Formula & Case & Method & Remark & Result \\
\hline
AlCl3 adsorbed on Al/Ni-terminated NiAl(110) precovered with 7.5 Cl per nm² & 0.94 nm² cell & rev-vdW-DF2 & this method missed its lab check on clean surfaces; the layer rearranges into a higher form than its reference, and a lower one may exist; an adsorbed state may be short-lived & surface binding energy of the adsorbate, E$_b$ (negative if bound) -0.50 eV; E$_{ads}$ − E$_{ads}$(clean surface), positive if weaker 1.19 eV \\
SiH$_2$Cl$_2$* dissociation to SiHCl$_2$* + H* at the (111) surface of rhodium & - & harmonic transition-state theory on rev-vdW-DF2 & this method missed its lab check on barriers; it probably has a faster way to split; no saddle was found on the path; a reactant or product has no intact minimum & log10 of the reverse rate constant in s⁻¹ at 300 °C, per site at unit coverages -3.3 \\
bare Mo(110) & reaction SiH2(NEt2)2 → SiH(NEt2)2* + H* (SiH2(NEt2)2 = bis(diethylamino)silane) at a full inhibitor layer of (dimethylamino)trimethylsilane (bound by SiMe3(NMe2) → SiC5H14N* + ½ H2; 2.0 per nm²), 1.54 nm² cell & r2SCAN+rVV10 & not checked against measurements; the inhibitors move aside, over an unknown barrier; the top may be a constrained point on the way into the layer & apparent activation energy relative to the separated reactants -0.03 eV \\
interstitial oxygen near the interface between amorphous Al$_2$O$_3$ and the underlying amorphous InGaZnO$_4$ & 1.5 Å into the amorphous InGaZnO4 from interface 1, bonded to 1 O at charge +2, bonded to 1 Al + 1 Ga at charge -2 & HSE06 & one site in one model & net spin magnetic moment in charge state +2 2 Bohr magnetons; distance from the O atom to its nearest bonded neighbour, O, charge state +2 1.198 Å; q$_{IAO}$(O), charge state +2 0.18 e; Hirshfeld spin population of the most spin-polarized atom, O, charge state +2 1.05 Bohr magnetons \\
amorphous In-Zn-O with In:Zn = 1:2 & In atom (neighbours O at 2.08, 2.08, 2.15, 2.18 and 2.23 Å; nearest metal Zn at 3.10 Å; 4.15 Å from the defect) at an O vacancy (charge +1; the missing O was bonded to 2 In and 2 Zn; nearest metals In at 1.7 Å, Zn at 2.2 Å, Zn at 2.5 Å, In at 2.6 Å and Zn at 2.9 Å) & LAK on r2SCAN geometries & not checked against measurements; a learned potential made the glass; it may ionize in a larger cell; the isotropic part lacks core polarization; this form is never the stable one in HSE06 & ¹¹⁵In Fermi contact hyperfine coupling 41.3 MHz; ¹¹⁵In HFCC (smallest-magnitude principal component) 38.7 MHz; ¹¹⁵In HFCC (intermediate-magnitude principal component) 39.6 MHz; ¹¹⁵In hyperfine coupling tensor principal component (largest in magnitude) 45.7 MHz \\
H-Si(110) surface with each top Si atom singly terminated & etch step (*Si)(*SiH)2SiF + HCl(g) → (*Si)(*SiH)SiClF + *SiH2 (HCl breaking the Si-Si chain bond), 1.25 nm² cell & HSE06-D3(BJ)//r2SCAN+rVV10 with a CCSD(T) cluster correction & not checked against measurements & reactant adsorption energy (negative if bound) -0.21 eV; energy change on forming the product from the separated reactants 0.13 eV \\
beta-silicon nitride & Vac$_{\mathrm{Si}}$, charge -1, spin 1/2, about C1 symmetry, nucleus: Si with 4 N at 1.69 to 1.75 Å, 1.69 Å from the atom with the most spin & HSE06 & - & net unpaired spin inside the atomic Voronoi polyhedron -0.001 electrons; site-projected net spin of s character (PAW sphere) -0.003 electrons; spin-up minus spin-down p occupation in the atom's PAW sphere -0.008 electrons; N$_d$↑ − N$_d$↓ in the atom's PAW sphere 0.008 electrons \\
NH$_2$/OH/NH-terminated amorphous Si$_2$N$_2$O (1.7, 3.4 and 3.4 groups/nm², respectively) & (dimethylamino)trimethylsilane adsorbed, 1.18 nm² cell & transition-state theory on HSE06-D3(BJ)//r2SCAN+rVV10 & not checked against measurements; one patch of a glass that a learned potential made; the slab has a lower form & activation energy for molecular desorption from the Arrhenius equation at 250 °C 0.75 eV; log10[k$_{des}$,mol (s⁻¹)] at 150 °C 9.1; log10[k$_{des}$,mol (s⁻¹)] at 250 °C 10.8; log10[k$_{des}$,mol (s⁻¹)] at 350 °C 12.0; log10[k$_{des}$,mol (s⁻¹)] at 450 °C 12.8 \\